First-principles data

r²SCAN+rVV10 predicts that ScWReO8 (space group P3m1) has a basal-plane hole effective mass of 4.7 m_e and a hole effective mass along c of 9.0 m_e. r²SCAN predicts that Tb₂Cu(SO₄)₂(OH)₄ (space group P2₁/c) has a hole effective mass along [010] of 5.1 m_e and a hole effective mass along c of 12 m_e. r²SCAN gives K₂PbZr₃O₈ (space group R3m) a basal-plane hole effective mass of 6.2 m_e and a hole effective mass along c of 0.93 m_e. r²SCAN gives Rb₂SeOF₄ (space group Cmcm) a hole eff. mass (a direction) of 8.5 m_e and a hole effective mass along c of 16 m_e. r²SCAN+rVV10 gives Rb₃SbO₄ (space group I4̄2m) a basal-plane hole effective mass of 8.4 m_e and a hole effective mass along c of 3.5 m_e. r²SCAN gives BaSrTi2O6 (space group P4/mmm) a basal-plane hole effective mass of 1.9 m_e and a hole effective mass along c of 2.0 m_e. r²SCAN+rVV10 gives Tl₂HI₂ (space group C2/m) a hole effective mass at 2° from the a* axis of 0.59 m_e, a hole effective mass along [010] of 1.5 m_e and a hole effective mass at 2° from the c axis of 1.9 m_e. r²SCAN+U+rVV10 predicts that Fe₂InBr₈ (space group Cm) has a hole effective mass along c of 4.8 m_e and a hole effective mass along [010] of 25 m_e. r²SCAN+U predicts that La₂Mo₂O₇ (space group Pnnm) has a hole effective mass along c of 4.3 m_e, a hole eff. mass (a direction) of 4.8 m_e and a hole effective mass along [010] of 8.9 m_e. r²SCAN+rVV10 predicts that CsPaH₂Cl₈ (space group P1̄) has a hole effective mass at 5° from the b axis of 3.9 m_e, a hole effective mass at 11° from the a axis of 5.7 m_e and a hole effective mass m_h* at 10° from the (001) normal of 14 m_e. r²SCAN predicts that RaCdF₄ (space group Cmc2₁) has a hole eff. mass (a direction) of 0.67 m_e and a hole effective mass along c of 20 m_e. r²SCAN+rVV10 gives AgCu₃In₄Te₈ (space group P1) a hole effective mass m_h* at 21° to the [111̄] axis of 0.50 m_e, a hole effective mass m_h* at 27° to the [11̄0] axis of 0.52 m_e and a hole effective mass m_h* at 10° to the [011] axis of 0.55 m_e. r²SCAN+rVV10 predicts that C18H36La2O18S6 (space group P-1) has a hole effective mass at 11° from the b axis of 4.0 m_e and a hole effective mass at 19° from the a* axis of 24 m_e. r²SCAN gives Sm2FeN3 (space group Immm) a hole effective mass along [010] of 0.52 m_e, a hole eff. mass (a direction) of 0.79 m_e and a hole effective mass along c of 1.4 m_e. r²SCAN predicts that Cu2BeSiS4 (space group I-42m) has a basal-plane hole effective mass of 0.99 m_e and a hole effective mass along c of 0.76 m_e. r²SCAN gives PmGdV₂O₈ (space group I4̄m2) a basal-plane hole effective mass of 3.8 m_e and a hole effective mass along c of 7.7 m_e. r²SCAN+rVV10 gives La₃InS₆ (space group Cmc2₁) a hole effective mass along c of 1.0 m_e, a hole eff. mass (a direction) of 2.0 m_e and a hole effective mass along [010] of 8.0 m_e. r²SCAN+rVV10 gives RbTaCl6 (space group C2/c) a hole effective mass m_h* at 11° to the [101] axis of 4.8 m_e, a hole effective mass m_h* at 11° to the [101̄] axis of 7.9 m_e and a hole effective mass along [010] of 9.1 m_e. r²SCAN predicts that AcCrPoO₆ (space group P3̄1c) has a basal-plane hole effective mass of 4.9 m_e and a hole effective mass along c of 9.5 m_e. r²SCAN+rVV10 gives C₁₃H₁₈N₂O (space group P2₁) a hole effective mass at 2° from the c axis of 6.0 m_e, a hole effective mass along [010] of 16 m_e and a hole effective mass at 2° from the a* axis of 25 m_e. r²SCAN gives RbAs4F13 (space group I-4) a basal-plane hole effective mass of 8.5 m_e and a hole effective mass along c of 13 m_e. r²SCAN+U predicts that Sr₂FeAl₃O₈ (space group P2₁) has a hole effective mass at 15° from the a axis of 21 m_e and a hole effective mass m_h* at 15° from the (001) normal of 28 m_e. r²SCAN+U gives RbLaMnWO6 (space group P21) a hole effective mass m_h* at 13° to the [101] axis of 5.0 m_e, a hole effective mass along [010] of 7.2 m_e and a hole effective mass at 22° from the a axis of 15 m_e. r²SCAN+U gives NaAgCrCl6 (space group C2) a hole effective mass m_h* at 7° to the [101̄] axis of 14 m_e, a hole effective mass along [010] of 26 m_e and a hole effective mass m_h* at 12° to the [101] axis of 36 m_e. r²SCAN gives IrTlPbH₆ (space group P3m1) a basal-plane hole effective mass of 2.0 m_e and a hole effective mass along c of 2.8 m_e. r²SCAN+rVV10 predicts that SiH3I (space group P21/c) has a hole effective mass at 14° from the a axis of 4.2 m_e, a hole effective mass along [010] of 5.3 m_e and a hole effective mass m_h* at 14° from the (001) normal of 8.5 m_e. r²SCAN predicts that Cs₃RbCd₂Ge₂ (space group Pm) has a hole effective mass m_h* at 14° to the [101̄] axis of 0.86 m_e, a hole effective mass along [010] of 2.1 m_e and a hole effective mass m_h* at 12° to the [101] axis of 2.8 m_e. r²SCAN predicts that Al₂O₃ (alumina) (space group P2₁/c) has a hole effective mass along [010] of 2.7 m_e, a hole effective mass at 2° from the a axis of 2.9 m_e and a hole effective mass m_h* at 2° from the (001) normal of 5.8 m_e. r²SCAN+U predicts that In2AlCrO6 (space group R3) has a basal-plane hole effective mass of 3.5 m_e and a hole effective mass along c of 3.4 m_e. r²SCAN gives SrLa4ON4 (space group I4/m) a basal-plane hole effective mass of 7.2 m_e and a hole effective mass along c of 0.36 m_e. r²SCAN+rVV10 predicts that PdGeTeS2 (space group C2/m) has a hole effective mass at 3° from the a* axis of 0.43 m_e, a hole effective mass along [010] of 1.5 m_e and a hole effective mass at 3° from the c axis of 2.8 m_e. r²SCAN+rVV10 gives Ag2S (space group P4/nmm) a basal-plane hole effective mass of 0.40 m_e and a hole effective mass along c of 0.51 m_e. Experimentally, Ag2S (α, acanthite, P21/c) has a hole mass of 1.096 m_e (polycrystal). Experimentally, Ag2S (α, monoclinic, P21/c) has a hole mass of 7.8 m_e (density-of-states).